{"compound": "MgTiAg4", "space_group": "Cmmm", "system": "-1.5% uniaxial strain along [100]", "method": "PBEsol", "density of states within about 0.2 eV of the Fermi energy [states/eV per atom]": 0.468, "total energy per atom referenced to zero strain [meV atom⁻¹]": 1.936, "stress along the uniaxial loading direction (positive for tension) [GPa]": -2.624}
{"compound": "monoclinic La4CoAg2 intermetallic", "space_group": "C2/m", "system": "at 2 GPa", "method": "WC", "density of states within about 0.2 eV of the Fermi energy [states/eV per atom]": 0.946}
{"compound": "InHf2C MAX phase", "method": "AM05", "density of states within about 0.2 eV of the Fermi energy [states/eV per atom]": 0.249}
{"compound": "tetragonal nickel gallium selenide (Ni5GaSe2)", "space_group": "I4/mmm", "system": "-2% biaxial strain in the (001) plane", "method": "r2SCAN+rVV10", "density of states within about 0.2 eV of the Fermi energy [states/eV per atom]": 0.464, "total energy per atom referenced to zero strain [meV atom⁻¹]": 7.500, "mean in-plane stress σ∥ (positive = tensile) [GPa]": -4.423}
{"compound": "hexagonal magnesium indium boride (MgInB4)", "space_group": "P6/mmm", "method": "PBEsol", "density of states within about 0.2 eV of the Fermi energy [states/eV per atom]": 0.169}
{"compound": "NiAs-type TiS", "system": "at 3 GPa", "method": "TASK", "remark": "doubtful: the average over energy may be far from the value at the Fermi level itself, and can even change the other way", "density of states within about 0.2 eV of the Fermi energy [states/eV per atom]": 0.591}
{"compound": "Hf3Ga2", "space_group": "P4/mbm", "system": "+2% biaxial strain in the (001) plane", "method": "WC", "density of states within about 0.2 eV of the Fermi energy [states/eV per atom]": 0.990}
{"compound": "AgAu2CoIn2", "space_group": "P3m1", "method": "r²SCAN", "density of states within about 0.2 eV of the Fermi energy [states/eV per atom]": 0.538}
{"compound": "tetragonal Au7Pt intermetallic", "space_group": "I4/mmm", "method": "LDA", "density of states within about 0.2 eV of the Fermi energy [states/eV per atom]": 0.320}
{"compound": "tetragonal HfTa4W5 intermetallic", "space_group": "P4/mmm", "method": "r2SCAN+rVV10", "density of states within about 0.2 eV of the Fermi energy [states/eV per atom]": 0.887}
{"compound": "LaCdIn2Al4", "space_group": "P4/mmm", "method": "LDA", "density of states within about 0.2 eV of the Fermi energy [states/eV per atom]": 0.340}
{"compound": "hexagonal SrPdCu4 intermetallic", "space_group": "P-6m2", "method": "PBEsol", "remark": "doubtful: the k-mesh, or the interpolation on it, may be too coarse", "density of states within about 0.2 eV of the Fermi energy [states/eV per atom]": 0.283}
{"compound": "InAlNSb", "space_group": "P21/m", "method": "HSE06", "density of states within about 0.2 eV of the Fermi energy [states/eV per atom]": 0.143}
{"compound": "rock-salt GaTe", "space_group": "Fm-3m", "system": "+1% uniaxial strain along [110]", "method": "LAK", "density of states within about 0.2 eV of the Fermi energy [states/eV per atom]": 0.424, "average electron speed at the Fermi level [10⁵ m/s]": 10.74, "total energy per atom referenced to zero strain [meV atom⁻¹]": 0.426, "stress along the uniaxial loading direction (positive for tension) [GPa]": 0.653}
{"compound": "monoclinic Sc3Ni4Zn2 intermetallic", "space_group": "C2/m", "method": "HSE06", "density of states within about 0.2 eV of the Fermi energy [states/eV per atom]": 0.375}
{"compound": "cubic potassium tantalum bromide (K2TaBr6)", "space_group": "Fm-3m", "system": "+2.4% uniaxial strain along [110]", "method": "r2SCAN+SOC", "density of states within about 0.2 eV of the Fermi energy [states/eV per atom]": 0.860}
{"compound": "Ti2TaS6", "space_group": "C2/m", "method": "rVV10", "density of states within about 0.2 eV of the Fermi energy [states/eV per atom]": 0.435}
{"compound": "hexagonal Sc2Al intermetallic", "space_group": "P6_3/mmc", "system": "-0.5% biaxial strain in the (10-10) plane", "method": "PBEsol", "density of states within about 0.2 eV of the Fermi energy [states/eV per atom]": 1.296, "total energy per atom referenced to zero strain [meV atom⁻¹]": 0.487, "mean in-plane stress σ∥ (positive = tensile) [GPa]": -0.734}
{"compound": "CsCl-type CoSi", "method": "rMS-RPBEl", "density of states within about 0.2 eV of the Fermi energy [states/eV per atom]": 0.569, "average electron speed at the Fermi level [10⁵ m/s]": 2.565, "near-EF spin polarization [%]": -65.22, "largest atomic spin magnetic moment [μB]": 0.905}
{"compound": "rhombohedral Ta2PtAl3 intermetallic", "space_group": "R-3m", "method": "PBEsol", "density of states within about 0.2 eV of the Fermi energy [states/eV per atom]": 0.415}
{"compound": "trigonal Pt2In3 intermetallic", "space_group": "P-3m1", "method": "WC", "density of states within about 0.2 eV of the Fermi energy [states/eV per atom]": 0.256}
{"compound": "Ni3Ga", "space_group": "I4/mmm", "system": "+1.5% uniaxial strain along [110], other dimensions held", "method": "SOGGA11", "remark": "doubtful: the average over energy may be far from the value at the Fermi level itself, and can even change the other way", "density of states within about 0.2 eV of the Fermi energy [states/eV per atom]": 1.567}
{"compound": "cubic TiFe2Ga intermetallic", "space_group": "Fm-3m", "system": "+0.75% biaxial strain in the (001) plane", "method": "r²SCAN", "remark": "doubtful: the cells may differ in a second way, such as a distortion that only some of them made, so their differences needn't come from the stated change", "density of states within about 0.2 eV of the Fermi energy [states/eV per atom]": 0.887}
{"compound": "Ge4SiC5", "space_group": "Cm", "system": "+0.5% uniaxial strain along [010]", "method": "GFN1-xTB (tight binding)", "density of states within about 0.2 eV of the Fermi energy [states/eV per atom]": 0.111}